Computed values

When monoclinic InAgO [#15] is calculated with PBEsol, the calculated Eg is 0.00 eV.

When trigonal yttrium scandate (YScO3) [#156] (using the LaScO3 cell parameters) is calculated with PBE, the effective mass of electrons is 1.00 mₑ.

We ran WC on rhombohedral SbFeNi2O6 [#146] (ε_biax = +2% in the (0001) plane) and found that its largest on-site spin moment is 1.501 Bohr magnetons.

When rhombohedral Mg2GeSiO6 [#146] (ε_biax = -2.4% in the (0001) plane) is calculated with r²SCAN+D3(BJ), the mh* (harmonic average over directions) is 1.686 mₑ.

We ran PBEsol on GaAl4Sb5 [R3m] and found that its softest optical mode frequency at q = 0 (negative if unstable) is 34.13 cm⁻¹.

We ran PBE on orthorhombic Al4TeSeO2 [#42] and found that its formation enthalpy is -0.94 eV/atom.

We ran PET-OMAD-S (machine-learned potential) on a 2D sheet of gallium(II) sulfide (GaS) (in-plane uniaxial ε = +6%, ⊥ shortest lattice translation) and found that its softest optical mode frequency at q = 0 (negative if unstable) is 66.82 cm⁻¹.

When tetragonal bismuth oxybromide [#129] is calculated with PBE+D3(BJ), the effective mass of electrons is 0.40 mₑ.